First-principles data

Q: What does r²SCAN+rVV10 give for the (021) face of monoclinic antimony triselenide [P2$_{1}$/c] (top layer 2 Se, then Sb)?
A: The computed surface gap is 0.66 eV.

Q: What does r²SCAN+U give for the (210) surface of K2NaMoF6 [Fm-3m] (ending in half a plane of K2F2 over NaMoF4)?
A: The computed surface gap is 2.49 eV.

Task: estimate the r²SCAN result for the (102) face of chalcopyrite CuBS$_{2}$ (top layer S, then Cu$_{2}$B$_{2}$S$_{2}$).
Answer: computed surface gap 0.99 eV

Task: estimate the r²SCAN+rVV10 result for the (010) surface of C2H4CuN8O2 [P-1] (ending in NH over N).
Answer: computed surface gap 1.46 eV